rhombohedral PtCo in R3̄m by r2SCAN → energy of formation -0.02 eV/atom; vs experiment: PtCo (P4/mmm): formation enthalpy = -26.8 kJ/mol (ordered)
tetragonal Ir₂RhTi₃ in P4/mmm by r2SCAN → energy of formation -0.89 eV/atom
CoPtGeAs in P3m1 by r2SCAN → energy of formation -0.25 eV/atom
hexagonal SnCuDy₃Se₇ in P6₃ by r2SCAN → energy of formation -1.49 eV/atom
triclinic C₁₃H₁₄AgClN₂O₄S₂ in P1̄ by r²SCAN+rVV10 → energy of formation -0.05 eV/atom
KTcBrCl6 in C2 by r²SCAN+rVV10 → energy of formation -1.10 eV/atom
tetragonal Zn₄Rh₅Ge in P4/mmm by r2SCAN → energy of formation -0.48 eV/atom
FeCo4Ga3 in R-3m by r2SCAN → energy of formation -0.20 eV/atom
tetragonal AgPt₂Hf in I4/mmm by r2SCAN → energy of formation -0.82 eV/atom
orthorhombic HfCrNaO₄ in Imma by r²SCAN+U → energy of formation -2.87 eV/atom
tetragonal MgCaSr₂ in I4/mmm by r2SCAN → energy of formation -0.01 eV/atom
orthorhombic SnY₂Sb in Cmcm by r²SCAN+rVV10 → energy of formation -1.13 eV/atom